First-principles data

crystal  space group  lab value  functional  remark  ΔE$_f$ [eV per atom]
ordered Ta$_{0.5}$Nb$_{0.5}$S$_{1.75}$Se$_{0.25}$  #156  -  optB86b-vdW  doubtful: it includes the strain energy of another functional's geometry  -1.15
Li2Ba2ZrSe3S2  C2/m  -  PET-OMat-S (machine-learned potential)  -  -1.65
Li$_2$SiO$_3$  #36  formation enthalpy -1648.1 kJ/mol, or -2.8469 eV/atom (298 K)  WC  doubtful: it includes the strain energy of another functional's geometry  -2.53
HfWTi$_2$C$_4$  #160  -  r2SCAN  -  -0.80
L21 MnRu$_2$Sb  -  -  SevenNet-l3i5 (machine-learned potential)  -  -0.16
ScZr4TiSi4  P4/m  -  MS1  -  -0.78
ordered Na$_{0.5}$K$_{0.5}$Se$_{0.5}$S$_{0.5}$  #156  -  WC  -  -0.82
ordered Rh$_2$Ga$_{0.5}$Al$_{0.5}$Sn  #47  -  MACE-MPA-0 (machine-learned potential)  -  -0.56
CuAu$_2$Zn  #119  -  PBEsol  -  -0.14
Pt$_2$RhAuZn$_2$  #139  -  r2SCAN  -  -0.34
Sr$_4$GeS$_5$  #139  -  PET-OMAD-S (machine-learned potential)  -  -1.78
Sn$_2$Ge$_4$Se$_2$Te$_3$S  #8  -  MACE-MPA-0 (machine-learned potential)  -  -0.22